compound & symmetry & method & remark & ΔH_mix relative to SbGaO2S (P4mm) and SbGaO2Se (P4mm) [meV per atom] \\
\hline
tetragonal Sb2Ga2O4SeS & I4mm, no. 107 & PBEsol+D3(BJ) & doubtful: the cell and its end members may not have kept one structure & 4.884 \\